{"compound": "MgTiO3 (magnesium titanate)", "system": "neutral Ti-on-Mg antisite defect in a sheet, supercell size: 30 atoms, reference: pure elements", "method": "DFT-PBEsol", "formation enthalpy [eV]": 0.77}
{"compound": "BeSO4", "space_group": "I-4", "system": "neutral O vacancy, 30-atom cell, from the pure elements", "method": "DFT-PBEsol", "remark": "doubtful: it includes the strain energy of another functional's geometry", "formation enthalpy [eV]": 3.04}
{"compound": "ordered Ga0.5Al0.5N", "space_group": "P3m1", "system": "neutral Ga vacancy, supercell size: 36 atoms, reference: pure elements", "method": "DFT-PBEsol", "remark": "doubtful: the run may have ended in a false, metastable or unconverged electronic or spin state", "formation enthalpy [eV]": 7.80}
{"compound": "CuZnO2", "space_group": "P3m1", "system": "neutral Li in an interstitial position, supercell size: 36 atoms, reference: pure elements", "method": "DFT-PBEsol", "formation enthalpy [eV]": -1.89}
{"compound": "ordered WGe0.75Si1.25", "space_group": "Amm2", "system": "neutral Si-on-W antisite defect (next to 2 Ge and 8 Si), supercell size: 24 atoms, reference: pure elements", "method": "PET-OMat-S (machine-learned potential)", "formation enthalpy [eV]": 4.17}
{"compound": "GaAlO3", "space_group": "R3c", "system": "neutral Ga vacancy, supercell size: 40 atoms, reference: pure elements", "method": "PET-OMat-S (machine-learned potential)", "formation enthalpy [eV]": 8.38}
{"compound": "AlB2P3", "space_group": "P3m1", "system": "neutral B-on-P antisite defect (next to 4 B), supercell size: 24 atoms, reference: pure elements", "method": "DFT-PBE", "formation enthalpy [eV]": 2.80}
{"compound": "Ti5Nb", "space_group": "P6/mmm", "system": "neutral Nb-on-Ti antisite defect (11-fold site), supercell of 36 atoms, under titanium-rich conditions", "method": "DFT-PBE", "formation enthalpy [eV]": -0.11}
{"compound": "BaPbNb2O6", "space_group": "P4/mmm", "system": "neutral O vacancy (site 2 of 2), supercell size: 30 atoms, reference: pure elements", "method": "RPBE", "remark": "doubtful: it includes the strain energy of another functional's geometry", "formation enthalpy [eV]": 4.87}
{"compound": "FePdSi4", "space_group": "R-3m", "system": "neutral Pd-on-Fe antisite defect, supercell size: 24 atoms, reference: pure elements", "method": "PET-OMat-S (machine-learned potential)", "formation enthalpy [eV]": 0.80}
{"compound": "SnSi9", "space_group": "Cm", "system": "neutral Si vacancy (site 6 of 9), 30-atom cell, Si-rich", "method": "DFT (LDA)", "remark": "doubtful: it includes the strain energy of another functional's geometry", "formation enthalpy [eV]": 3.36}
{"compound": "SnSi6Ge7", "space_group": "Cm", "system": "neutral Ge vacancy (site 7 of 7), supercell size: 42 atoms, reference: pure elements", "method": "DFT-PBE", "formation enthalpy [eV]": 2.57}
{"compound": "Li2NbBiO6", "space_group": "R3", "system": "neutral Bi vacancy, supercell size: 40 atoms, reference: pure elements", "method": "RPBE", "remark": "doubtful: it includes the strain energy of another functional's geometry", "formation enthalpy [eV]": 7.41}
{"compound": "NiAl (nickel monoaluminide)", "space_group": "R-3m", "system": "neutral H in an interstitial position, +1.6% equibiaxial strain in (0001) ∥ cubic {111}, supercell size: 32 atoms, μ at the Al-rich limit", "method": "DFT-r2SCAN", "formation enthalpy [eV]": 0.23}
{"compound": "GeSSe", "space_group": "P-3m1", "system": "neutral S-on-Ge antisite defect (next to 6 Se), supercell size: 54 atoms, reference: pure elements", "method": "DFT-r2SCAN", "remark": "doubtful: it includes the strain energy of another functional's geometry", "formation enthalpy [eV]": 1.42}
{"compound": "LaH2F", "space_group": "P6/mmm", "system": "neutral F vacancy, supercell size: 32 atoms, reference: pure elements", "method": "RPBE", "remark": "doubtful: it includes the strain energy of another functional's geometry", "formation enthalpy [eV]": 6.65}
{"compound": "GeSiO4", "space_group": "P2/c", "system": "neutral Ge vacancy, 24-atom cell, from the pure elements", "method": "PBEsol+D3", "remark": "doubtful: it includes the strain energy of another functional's geometry", "formation enthalpy [eV]": 10.96}
{"compound": "hexagonal WO3", "space_group": "P6/mmm", "system": "neutral W vacancy, 24-atom cell, W-rich", "method": "r2SCAN+rVV10", "formation enthalpy [eV]": 17.25}
{"compound": "AuCu2I3", "space_group": "P3m1", "system": "neutral Cu vacancy (site 4 of 4), 36-atom cell, from the pure elements", "method": "SevenNet-l3i5 (machine-learned potential)", "formation enthalpy [eV]": -0.42}
{"compound": "GaAl6As7", "space_group": "Cm", "system": "neutral As-on-Al antisite defect (site 3 of 6), supercell size: 42 atoms, reference: pure elements", "method": "PBE+D4", "remark": "doubtful: it includes the strain energy of another functional's geometry", "formation enthalpy [eV]": 2.21}
{"compound": "WSeTe", "system": "neutral Se vacancy in a sheet, supercell size: 36 atoms, reference: pure elements", "method": "revPBE", "remark": "doubtful: it includes the strain energy of another functional's geometry", "formation enthalpy [eV]": 2.58}
{"compound": "Mg2CdZn3O6", "space_group": "Cm", "system": "neutral O vacancy (site 6 of 6), 24-atom cell, from the pure elements", "method": "SevenNet-l3i5 (machine-learned potential)", "formation enthalpy [eV]": 4.63}
{"compound": "ordered Mg0.8Zn0.2O", "space_group": "R-3m", "system": "neutral O vacancy (site 2 of 3), supercell size: 40 atoms, reference: pure elements", "method": "SevenNet-0 (machine-learned potential)", "formation enthalpy [eV]": 7.43}
{"compound": "L10 TiGa", "system": "neutral Ga vacancy, supercell of 32 atoms, under gallium-rich conditions", "method": "DFT-PBEsol", "formation enthalpy [eV]": 2.55}
{"compound": "Zn3InAlO6", "space_group": "R3m", "system": "neutral O vacancy (site 4 of 6), 33-atom cell, from the pure elements", "method": "DFT-PBE", "remark": "doubtful: it includes the strain energy of another functional's geometry", "formation enthalpy [eV]": 6.06}
{"compound": "Ti6GaBSb", "space_group": "P-6", "system": "neutral H interstitial, 27-atom cell, from the pure elements", "method": "SCAN", "remark": "doubtful: it includes the strain energy of another functional's geometry", "formation enthalpy [eV]": -0.78}
{"compound": "CuAu-ordered Ga2PAs", "space_group": "P-4m2", "system": "neutral Ga vacancy, 32-atom cell, from the pure elements", "method": "PET-OMat-S (machine-learned potential)", "formation enthalpy [eV]": 3.44}
{"compound": "PtSSe", "space_group": "P-3m1", "system": "neutral interstitial S, supercell size: 24 atoms, reference: pure elements", "method": "vdW-DF-C09", "remark": "doubtful: it includes the strain energy of another functional's geometry", "formation enthalpy [eV]": 2.69}
{"compound": "InGaPSb", "space_group": "R3m", "system": "neutral Sb vacancy (next to 1 Ga and 3 In), supercell size: 32 atoms, reference: pure elements", "method": "MACE-MPA-0 (machine-learned potential)", "formation enthalpy [eV]": 0.94}
{"compound": "ZrSiTe (zirconium silicon telluride)", "space_group": "P4/nmm", "system": "neutral B in an interstitial position, supercell size: 24 atoms, reference: pure elements", "method": "DFT-PBE", "remark": "doubtful: it includes the strain energy of another functional's geometry", "formation enthalpy [eV]": 2.33}
{"compound": "Ba2ZrSnO6", "space_group": "Fm-3m", "system": "neutral Zr vacancy, supercell size: 40 atoms, reference: pure elements", "method": "DFT-PBEsol", "formation enthalpy [eV]": 16.70}
{"compound": "Re2AlB2", "space_group": "Cmmm", "system": "neutral Al vacancy, supercell size: 25 atoms, reference: pure elements", "method": "PET-MAD-S 1.6 (machine-learned potential)", "formation enthalpy [eV]": 1.12}